compound	symmetry	system	functional	remark	result	experimental value
zinc-blende BP	F-43m	+1% uniaxial strain along [110]	BLYP	-	static dielectric constant 8.9	unstrained BP (zincblende, F-43m): static permittivity 11 (300 K)
HgMg$_{6}$Se$_{3}$Te$_{4}$	#160	-	PBEsol	without LO-TO splitting	highest zone-center phonon 307 cm⁻¹	-
ThOsH6	R-3m	-	HSE12	-	calculated band gap 3.62 eV	-
NaFeI$_{4}$ (sodium iron iodide)	#82	-	PBEsol	not the ground state	magnetic moment 0.83 μB per atom	-
Ba$_{2}$SrO$_{3}$ (barium strontium oxide)	#63	3 GPa	r²SCAN	-	calculated smallest direct gap 3.123 eV	-
PtCu$_{2}$In intermetallic	#123	-	MACE-MPA-0 (machine-learned potential)	without LO-TO splitting	highest zone-center phonon 187 cm⁻¹	-
Ge$_{2}$RuNbO$_{6}$	#146	-	PBEsol	-	density of states within about 0.2 eV of the Fermi level 0.530 states/eV per atom; largest spin moment on one atom 0.000 μB	-
Lu2CN2O2	P63/mmc	-	PBEsol	-	formation energy -2.19 eV per atom	-
Sr$_{2}$AsCl	#166	(0001) plane strained biaxially by +2%	LDA	-	lowest optical phonon at the zone centre (negative if imaginary) 100.3 cm⁻¹	-
NbNi intermetallic	#123	-	PBEsol	without LO-TO splitting	highest zone-center phonon 242 cm⁻¹	-
Sr$_{2}$KNSe	#123	-	PET-OMAD-S (machine-learned potential)	-	volume 26.1 Å³ per atom	-
TiHf$_{3}$CN$_{3}$	#221	-	r²SCAN	-	formation energy -1.72 eV per atom	-
NbRhAl$_{2}$ intermetallic	#123	-	r²SCAN	-	lattice constant a 2.944 Å; lattice constant c 6.883 Å; density 6.955 g/cm³; mean distance to the nearest neighbour 2.632 Å	-
PtNiCo$_{4}$Fe$_{2}$B$_{4}$	#38	-	HISS	-	density of states within about 0.4 eV of the Fermi level 0.166 states/eV per atom; spin polarisation near the Fermi level 25.01 %; largest spin moment on one atom 3.448 μB	-
Cd3BeS2Te2	R3m	-	HSE06	-	calculated band gap 0.89 eV	-
K$_{2}$NaLiTe$_{2}$ (potassium sodium lithium telluride)	#115	-	PBEsol	-	bulk modulus 19 GPa	-
Pb$_{3}$S$_{2}$Se	#15	-	r²SCAN	-	formation energy -0.68 eV per atom	-
sodium tellurate(VI) (Na$_{2}$TeO$_{4}$)	#121	-	r²SCAN	-	lattice constant a 5.734 Å; lattice constant c 8.064 Å; density 2.975 g/cm³; mean distance to the nearest neighbour 1.963 Å	Na2TeO4 (orthorhombic, Pbcn): density 4.28 g/cm³ (measured density)
HfVAl2	I4/mmm	-	r²SCAN	-	lowest optical phonon at the zone centre (negative if imaginary) 90.59 cm⁻¹; resistivity from phonons at 300 K (in the basal plane) 17.60 μΩ cm; resistivity from phonons at 300 K (along c) 21.45 μΩ cm; electron-phonon coupling constant λ 0.353; electrons' mean free path at 300 K 8.255 nm	-
AgAlSe2O8	C2/m	-	PBEsol	-	elastic Debye temperature 330.9 K	-
nickel monogermanide (NiGe)	#59	-	TPSS	-	density of states within about 0.2 eV of the Fermi level 0.322 states/eV per atom; mean Fermi velocity 5.956 10⁵ m/s	-
Au$_{3}$ZnAl$_{2}$ intermetallic	#123	-	PBEsol	-	bulk modulus 136 GPa	-
CuSrPF	#129	in the unit cell of SrCuAsF	PET-MAD-S 1.6 (machine-learned potential)	without LO-TO splitting	highest zone-center phonon 306 cm⁻¹	-
Li2ThBr6	P-31m	-	SCAN	doubtful: it includes the strain energy of another functional's geometry	formation energy -1.98 eV per atom	-